Simulation summary

r2SCAN + T-matrix and Boltzmann transport run on 4H-SiC, C-site P, 4H structure, k site of the C sublattice, defect charge +1, 1e20 defects per cm³, phonon-carrier scattering excluded (remark: this method missed its lab check on dopants that give free carriers; the defect's scattering is probably a little low) finished: κL (⊥ c, 300 K) = 304 W m⁻¹ K⁻¹, phonon thermal conductivity parallel to the c-axis at T = 300 K = 266 W m⁻¹ K⁻¹
r2SCAN + T-matrix and Boltzmann transport run on wurtzite AlN (space group P63mc), interstitial Mn, charge +1, no free-carrier scattering, averaged over directions (remark: this method missed its lab check on dopants that give free carriers; the defect's scattering is probably a little low) finished: κL at 300 K with 1 × 10¹⁷ defects/cm³ = 344 W m⁻¹ K⁻¹, phonon thermal conductivity at 300 K and a defect density of 1 × 10¹⁸ cm⁻³ = 340 W m⁻¹ K⁻¹, lattice thermal conductivity (LTC) with 1 × 10^19 defects/cm^3 at T = 300 K = 310 W m⁻¹ K⁻¹, lattice contribution to the thermal conductivity at 300 K with 1 × 10²⁰ defects per cm³ = 183 W m⁻¹ K⁻¹, lattice thermal conductivity (LTC) with 1 × 10^21 defects/cm^3 at T = 300 K = 60.5 W m⁻¹ K⁻¹